orthorhombic Hf₀.₅Zr₀.₅O₂ sandwiched between W(001) electrodes with 6.0 additional O atoms/nm², model's only Zr atom bonded to eight O in the orthorhombic Hf0.5Zr0.5O2 in a stack / PBEsol on r2SCAN geometries (remark: atoms' shifts narrowly missed their lab check; one small model of the interface; the stack has a lower, rebuilt form; the shift's zero is unsure by a few tenths of an eV) / initial-state Zr 3d binding-energy shift (relative to the mean line 3 to 5.5 Å from the metal in the orthorhombic Hf0.5Zr0.5O2): 0.33 eV
ZrO₂/SiO₂ gate stack on Si(001), model's only Zr atom bonded to eight O in the amorphous ZrO2 in a stack / PBEsol on HSE06 geometries (remark: atoms' shifts narrowly missed their lab check; one small model of the interface) / initial-state Zr 3d chemical shift referenced to the mean peak position inside the amorphous ZrO₂ layer: 0.32 eV
amorphous ZrO2 on amorphous SiO2, model's only Zr atom bonded to five O in the amorphous ZrO2 in a stack / PBEsol on HSE06 geometries (remark: atoms' shifts narrowly missed their lab check; one small model of the interface) / initial-state Zr 3d chemical shift referenced to the mean peak position inside the amorphous ZrO₂ layer: 0.00 eV
Hf0.5Zr0.5O2/SiO2 on Si(001), model's only Zr atom bonded to eight O in the amorphous Hf0.5Zr0.5O2 in a stack / PBEsol on HSE06 geometries (remark: atoms' shifts narrowly missed their lab check; one small model of the interface) / initial-state Zr 3d chemical shift referenced to the mean peak position inside the amorphous Hf₀.₅Zr₀.₅O₂ layer: 0.31 eV